Calculated properties

MgAg2Cd (Fm-3m, no. 225), (110) face, 9.3 Å thin film
functional: LDA
work function: 4.27 eV

Ga, film with its surfaces parallel to the (010) planes, with a thickness of about 12 Å
functional: PBE+D3(BJ)
work function: 4.35 eV